First-principles data

| crystal | symmetry | theory | density of states N(E) averaged over approximately EF ± 0.4 eV [states/eV per atom] |
|---|---|---|---|
| Ta4V9 | R-3m | r2SCAN | 1.086 |